ferroelectric orthorhombic HfO2, silicon–nitrogen complex (SiHf–NO), charge 0, spin 1/2, on the O site with 3 Hf at a mean 2.10 Å, about C1 symmetry, nucleus: Hf with 6 O at 2.10 to 2.22 Å and 1 N at 2.24 Å, 2.24 Å from the atom with the most spin / DD-PBE0 on HSE06 geometries (remark: this charge is never the stable one; the electron may be partly the host's own) / net spin on the atom (in its Voronoi cell) -0.003 electrons